DFT results

compound & system & functional & remark & result \\
\hline
bare Ru(0001) & C atom (in C7H9; bonded to 3 H and C) of the adsorbed product of the step Ru(EtCp)2 → Ru(EtCp)* + EtCp*, coverage 0.99 per nm² & r2SCAN ΔSCF on r2SCAN+rVV10 geometries & not checked against measurements; the product may have lower forms & core-level C 1s binding-energy shift (relative to C bonded to 3 H and C in gaseous Ru(EtCp)2, after adding the adsorbate-free surface's work function) -0.25 eV; initial-state part of the C 1s shift (relative to C bonded to 3 H and C in gaseous Ru(EtCp)2, after adding the adsorbate-free surface's work function) 1.81 eV; final-state (screening) part of the C 1s shift (relative to C bonded to 3 H and C in gaseous Ru(EtCp)2, after adding the adsorbate-free surface's work function) -2.06 eV \\
fluorinated wurtzite ZnO(10$\bar{1}$0) slab, 11.9 F per nm² & C atom (bonded to 3 H and C; one of 2 alike) of intact adsorbed iPrOH, coverage 0.75 per nm² & PBEsol ΔSCF on r2SCAN+rVV10 geometries & not checked against measurements; the surface is metastable, as it has a lower form; a bond of the surface opens & core-level C 1s binding-energy shift (relative to C bonded to 3 H and C in gaseous iPrOH, a mean over 2 such atoms) 0.27 eV \\
a-Si$_3$N$_4$ surface at coverages of 4.3 nm⁻² for NH$_2$ and 4.3 nm⁻² for NH & C atom (in a molecule with no bond to the surface; bonded to 3 H and C; one of 2 alike) of intact adsorbed iPrOH, coverage 0.86 per nm² & PBEsol ΔSCF on r2SCAN+rVV10 geometries & not checked against measurements; one small patch, and a learned potential made the glass; the surface is metastable, as it has a lower form & core-level C 1s binding-energy shift (relative to C bonded to 3 H and C in gaseous iPrOH, a mean over 2 such atoms) -1.54 eV \\
2×1-reconstructed Si(100) slab with both atoms of every dimer singly F-terminated & C atom (in C6H15O3Si; bonded to 2 H, O and C; one of 3 alike) of reacted Si(OEt)4 (split into C6H15FO3Si (with F from the slab, with no bond to the surface) and C2H5O (on Si)), coverage 0.85 per nm² & HSE06 ΔSCF on r2SCAN+rVV10 geometries & not checked against measurements; other products may be lower & core-level C 1s binding-energy shift (relative to C bonded to 2 H, O and C in gaseous Si(OEt)4) 0.06 eV \\